Calculated properties

Q: What does HSE06 on r2SCAN+rVV10 geometries give for zincblende Zn₀.₆₇Mg₀.₃₃O with 2.08% of the anion sites occupied by S (stress-free, one quasi-random Zn32Mg16O47S cell) (remark: not checked against measurements)?
A: The valence band edge relative to the wurtzite VBM, with levels aligned at the anions is 0.08 eV and the CBM offset from the wurtzite phase with alignment at the anions is -0.12 eV.

Task: estimate the r²SCAN result for one impact of a neutral 15 eV Ar atom on freestanding 1LG (incident along the normal, on a line that passes 1.10 Å from C at the top and 1.11 Å from C at the top, slab at 0 K, at the moment of the greatest force on the projectile) (remark: not checked against measurements; one trajectory, not a mean).
Answer: potential energy with respect to the substrate at rest and the projectile at infinite separation 9.28 eV

Q: What does G0W0@ωB97X-D3(BJ)//ωB97X-D3(BJ) give for gaseous HfCl4(SMe2) (name: tetrachloro(dimethyl sulfide)hafnium) (remark: not checked against measurements)?
A: The E_B of occupied level 1 (numbered from the HOMO, degenerate levels grouped) is 10.4 eV, the E_B of occupied level 2 (numbered from the HOMO, degenerate levels grouped) is 11.2 eV, the E_B of occupied level 3 (numbered from the HOMO, degenerate levels grouped) is 11.6 eV, the E_B of occupied level 4 (numbered from the HOMO, degenerate levels grouped) is 12.2 eV, the E_B of occupied level 5 (numbered from the HOMO, degenerate levels grouped) is 12.5 eV and the E_B of occupied level 6 (numbered from the HOMO, degenerate levels grouped) is 12.8 eV.

Q: What does r2SCAN + one-dimensional multiphonon theory with HSE06 coupling give for Mg incorporated on the Cu sublattice in cuprite (Cu₂O) (net spin 0 μB at charge +1 and 1 μB at charge 0) (remark: it has rearranged away from the named sites; depends on the cell's size; other routes probably dominate; such values missed their lab check badly, and real capture can be far faster)?
A: The direct non-radiative multiphonon capture cross-section for holes at 300 K, defect initially in charge state 0 is 2.9e-21 cm².

Q: What does LAK on r2SCAN geometries give for the 78 O atoms in a-GaZnO (Ga:Zn = 1:5) (defect-free, quenched sample 7) (remark: such values missed their lab check; a learned potential made the glass)?
A: The average absolute nuclear quadrupole coupling constant C_Q of ¹⁷O across all sites is 2.90 MHz, the average magnitude of C_Q(¹⁷O) for the 23 O atoms bonded to 3 metals is 4.04 MHz, the average magnitude of C_Q(¹⁷O) for the 52 O atoms bonded to 4 metals is 2.42 MHz and the average magnitude of C_Q(¹⁷O) for the 3 O atoms bonded to 5 metals is 2.50 MHz.

Task: estimate the RPBE//r2SCAN+rVV10 result for the reaction N-Zr(NMe2)3* + N2H4 → N-Zr(NMe2)2(NHNH2)* + HNMe2 (co-reactant's ligand exchange; following N-H* + Zr(NMe2)4 → N-Zr(NMe2)3* + HNMe2; the grafted Zr is bonded to one NH and one NH2 of the surface) on β-phase Si₃N₄(0001) at coverages of 6.0 NH₂ nm⁻² and 6.0 NH nm⁻² (1.50 nm² cell) (remark: r2SCAN+rVV10 missed its lab check on barriers).
Answer: intrinsic activation energy (adsorbed state to transition state) 1.34 eV, transition state energy E_TS referenced to the non-interacting reactants 1.06 eV and reverse activation barrier E_a,r with respect to the adsorbed products 0.51 eV

Q: What does rev-vdW-DF2 give for Re_5 on fully CH₃-terminated Si(111) (one CH₃ on each top Si atom) (lowest form found, unreacted with the surface) (remark: the same calculation in r2SCAN+rVV10 missed its lab check)?
A: The ΔE per atom relative to bulk metal is 4.15 eV and the E_b/n relative to isolated gas-phase atoms (positive = bound) is 3.93 eV.

Task: estimate the r2SCAN+rVV10 on r2SCAN geometries result for (111) cleavage through a layer of substitutional Fe on Ir sites in Ir (Fm3̄m) (3.91 Fe per nm² or 1 per 4 primitive cells of the plane, neutral cell, cut between atomic planes 2.22 Å apart) (remark: the same calculation in r2SCAN missed its lab check).
Answer: change in relaxed work of separation per Fe atom (bulk-to-surface segregation energy, negative if embrittling) 0.06 eV and relaxed (W_sep − W_sep,pure)/W_sep,pure 0.7 %

Task: estimate the PBEsol on HSE06 geometries result for the complex formed by Nb incorporated on the Zr sublattice and F in an interstitial position in monoclinic ZrO₂ (P2₁/c) (charge +1, spin 1/2, about C1 symmetry, nucleus: Zr with 7 O at 2.07 to 2.26 Å, 2.2 Å from the atom with the most spin) (remark: a lower, rearranged state exists).
Answer: e²qQ/h (⁹¹Zr) -35.0 MHz and Voronoi atomic spin population ρ -0.013 electrons

Task: estimate the HISS result for a C dangling bond (backed by three Si, a C adatom over a second-layer C) with added F near the interface of SiO2 on the polar faces of 4H-SiC (model 2) (0.4 Å into the amorphous SiO2 from interface 1, the Si face, (0001), of 4H-SiC against SiO2) (remark: one site in one model; shallow levels aren't counted; a lower structure may be missing).
Answer: charge state of lowest formation energy for E_F from E_v to E_c of 4H-SiC 0.00 e

Q: What does r2SCAN on r2SCAN+rVV10 geometries give for a Si atom (in SiH; bonded to H, and to N and 2 Ta of the surface) of reacted SiH3 (split into SiH (on N and Ta) and 2 × H (on Ta)) on adsorbate-free cubic-phase TaN(100) with structural distortion (coverage 0.65 per nm²) (remark: the thin slab distorts; the surface is metastable, as it has a lower form; other products may be lower)?
A: The Bader charge on Si in the ground state is 1.41 e, the Bader charge on Si in the core-hole state, including the charge of the hole is 0.73 e and the increase in the adsorbate's Bader electron population with the core hole (an overestimate of the charge transfer) is 1.34.

Task: estimate the DD-PBE0 on HSE06 geometries result for Hf on Ga's site next to Zn on Ga's site in beta-Ga2O3 (C2/m) (charge +1, spin 1/2, on the Ga site with 4 O at a mean 1.84 Å and the Ga site with 6 O at a mean 2.00 Å, about C1 symmetry, nucleus: O with 3 Ga at 1.87 to 2.03 Å, 2.38 Å from the atom with the most spin).
Answer: isotropic ¹⁷O HFCC -57.2 MHz, A_dip(¹⁷O) (A∥ = A_iso + 2A_dip) -42.3 MHz, oxygen-17 quadrupole coupling constant (QCC) 0.98 MHz and Voronoi atomic spin population ρ 0.250 electrons

Task: estimate the r2SCAN ΔSCF on r2SCAN+rVV10 geometries result for a Si atom (in Cl5Si2; bonded to 2 Cl and Si, and to Ge of the surface) of the adsorbed product of the step Ge-H* + Si2Cl6 → Ge-Si(SiCl3)Cl2* + HCl (SiCl3 = trichlorosilyl) on Ge(100)-(2×1), with one H on each dimer atom (coverage 0.78 per nm²) (remark: its lab check passed, but had no case like this; the product may have lower forms).
Answer: Si 2p3/2 core-level binding energy (CLBE, from the surface's pre-adsorption vacuum level, aligned to one measured peak) 106.24 eV

Q: What does binary-encounter-Bethe (BEB) theory on G0W0 levels//ωB97X-D3(BJ) give for gaseous Mo(C4H6)(CO)3 (name: (butadiene)tricarbonylmolybdenum) (remark: not checked against measurements)?
A: The σ_ion (total, electron impact, 50 eV) is 24.3 Å², the σ_ion (total, electron impact, 70 eV) is 25.9 Å², the σ_ion (total, electron impact, 100 eV) is 25.5 Å², the σ_ion (total, electron impact, 200 eV) is 20.7 Å², the σ_ion (total, electron impact, 500 eV) is 12.4 Å² and the σ_ion (total, electron impact, 1000 eV) is 7.56 Å².

Q: What does r²SCAN give for Mg in solid solution in Si2 Ti1 (Cmcm) (rich limits set by the pure elements or spontaneous vacancies, ignoring other compounds) (remark: this method missed its lab check)?
A: The activation energy for Si-vacancy-mediated diffusion at equilibrium under Ti-rich conditions, referenced to the most stable site is 0.80 eV and the activation energy for Si-vacancy-mediated diffusion at equilibrium under Si-rich conditions, referenced to the most stable site is 1.50 eV.

Task: estimate the PBEsol ΔSCF on r2SCAN+rVV10 geometries result for a Si atom (bonded to 4 O, and to W of the surface) of intact adsorbed Si(OEt)4 on clean W(110) (coverage 0.88 per nm²) (remark: not checked against measurements; partly dissociated, with a bond stretched by over 18%; at best metastable, as a reacted form is lower).
Answer: core-level Si 2p3/2 binding-energy shift (relative to Si bonded to 4 O in gaseous Si(OEt)4, after adding the adsorbate-free surface's work function) -0.85 eV